First-principles data

r²SCAN gives ScPdSr2O6 (#14) a one-dimensional r.m.s. amplitude of vibration of strontium atoms at 298 K of 0.089 Å, a one-dimensional r.m.s. amplitude of vibration of palladium atoms at 298 K of 0.052 Å, a one-dimensional r.m.s. amplitude of vibration of scandium atoms at 298 K of 0.065 Å and a one-dimensional r.m.s. amplitude of vibration of oxygen atoms at 298 K of 0.092 Å. r²SCAN predicts that Rb2GeSi3O9 (P63/m) has a one-dimensional r.m.s. amplitude of vibration of rubidium atoms at 298 K of 0.107 Å, a one-dimensional r.m.s. amplitude of vibration of germanium atoms at 298 K of 0.061 Å, a one-dimensional r.m.s. amplitude of vibration of silicon atoms at 298 K of 0.063 Å and a one-dimensional r.m.s. amplitude of vibration of oxygen atoms at 298 K of 0.089 Å. r²SCAN predicts that GaMg2SbO6 (#146) has a one-dimensional r.m.s. amplitude of vibration of magnesium atoms at 298 K of 0.069 Å, a one-dimensional r.m.s. amplitude of vibration of gallium atoms at 298 K of 0.061 Å, a one-dimensional r.m.s. amplitude of vibration of antimony atoms at 298 K of 0.050 Å and a one-dimensional r.m.s. amplitude of vibration of oxygen atoms at 298 K of 0.068 Å. r2SCAN+rVV10 predicts that GeSb (germanium antimonide) (#12) has a one-dimensional r.m.s. amplitude of vibration of germanium atoms at 298 K of 0.114 Å and a one-dimensional r.m.s. amplitude of vibration of antimony atoms at 298 K of 0.115 Å. r²SCAN predicts that AlNb4C3 MAX phase has a one-dimensional r.m.s. amplitude of vibration of niobium atoms at 298 K of 0.050 Å, a one-dimensional r.m.s. amplitude of vibration of aluminum atoms at 298 K of 0.086 Å and a one-dimensional r.m.s. amplitude of vibration of carbon atoms at 298 K of 0.059 Å. r²SCAN gives AlSr2NaP3 (#12) a one-dimensional r.m.s. amplitude of vibration of sodium atoms at 298 K of 0.163 Å, a one-dimensional r.m.s. amplitude of vibration of strontium atoms at 298 K of 0.104 Å, a one-dimensional r.m.s. amplitude of vibration of aluminum atoms at 298 K of 0.089 Å and a one-dimensional r.m.s. amplitude of vibration of phosphorus atoms at 298 K of 0.096 Å. r2SCAN+U predicts that NiAgF3 (#63) has a one-dimensional r.m.s. amplitude of vibration of silver atoms at 298 K of 0.117 Å, a one-dimensional r.m.s. amplitude of vibration of nickel atoms at 298 K of 0.088 Å and a one-dimensional r.m.s. amplitude of vibration of fluorine atoms at 298 K of 0.110 Å. r²SCAN gives half-Heusler SnAuMn a one-dimensional r.m.s. amplitude of vibration of manganese atoms at 298 K of 0.102 Å, a one-dimensional r.m.s. amplitude of vibration of gold atoms at 298 K of 0.096 Å and a one-dimensional r.m.s. amplitude of vibration of tin atoms at 298 K of 0.093 Å. r²SCAN predicts that YbClF (#129) has a one-dimensional r.m.s. amplitude of vibration of ytterbium atoms at 298 K of 0.090 Å, a one-dimensional r.m.s. amplitude of vibration of chlorine atoms at 298 K of 0.102 Å and a one-dimensional r.m.s. amplitude of vibration of fluorine atoms at 298 K of 0.097 Å. r²SCAN predicts that Ni3MnS4 (P-43m) has a one-dimensional r.m.s. amplitude of vibration of nickel atoms at 298 K of 0.100 Å, a one-dimensional r.m.s. amplitude of vibration of manganese atoms at 298 K of 0.077 Å and a one-dimensional r.m.s. amplitude of vibration of sulfur atoms at 298 K of 0.094 Å. r2SCAN+U predicts that IrNiSr3O6 (#167) has a one-dimensional r.m.s. amplitude of vibration of strontium atoms at 298 K of 0.077 Å, a one-dimensional r.m.s. amplitude of vibration of nickel atoms at 298 K of 0.095 Å, a one-dimensional r.m.s. amplitude of vibration of iridium atoms at 298 K of 0.056 Å and a one-dimensional r.m.s. amplitude of vibration of oxygen atoms at 298 K of 0.087 Å. r²SCAN predicts that Al2Ba3F12 (#58) has a one-dimensional r.m.s. amplitude of vibration of barium atoms at 298 K of 0.094 Å, a one-dimensional r.m.s. amplitude of vibration of aluminum atoms at 298 K of 0.080 Å and a one-dimensional r.m.s. amplitude of vibration of fluorine atoms at 298 K of 0.117 Å.